YCoRh [Imma]
functional: r2SCAN
calculated band gap: 0.00 eV

ErPdIn [P-62m]
functional: r2SCAN
electrons per atom (filled shells, Er 5d): 2.0
band centre from the Fermi level (filled shells, Er 5d): -2.36 eV
electrons per atom (filled shells, Pd 4d): 9.3
band centre from the Fermi level (filled shells, Pd 4d): -3.41 eV
electrons per atom (filled shells, In 5s): 1.1
band centre from the Fermi level (filled shells, In 5s): -5.89 eV

titanite-type CaSi2O5 [C2/c]
functional: r²SCAN shifted to the HSE06 gap
refractive index at long wavelengths: 1.72
electronic permittivity: 2.96
refractive index at 589 nm: 1.73
birefringence at long wavelengths: 0.037
birefringence at 589 nm: 0.038
Abbe number: 81

B8Cr3Mn3 [Pmm2, no. 25]
functional: r2SCAN
mean Bader basin volume (Cr): 8.8 Å³
mean Bader basin volume (Mn): 8.4 Å³
mean Bader basin volume (B): 7.7 Å³

Mg2Mn3O8 [C2/m, no. 12]
functional: r²SCAN+U
hole mass (along b): 4.2 m_e
hole mass (at 9° from the normal to the bc plane): 5.6 m_e
hole mass (at 9° from c): 12 m_e

CsNa2BN2 [I4/mmm]
functional: r2SCAN
r2SCAN gap without the coupling: 3.03 eV

Ga4HfSc [Immm, no. 71]
functional: r2SCAN
electrons per atom (filled shells, Ga 4p): 2.3
band centre from the Fermi level (filled shells, Ga 4p): -4.17 eV

Ca2O7Ta2 [C2/m, no. 12]
functional: r2SCAN
elastic constant (C46): 12.0 GPa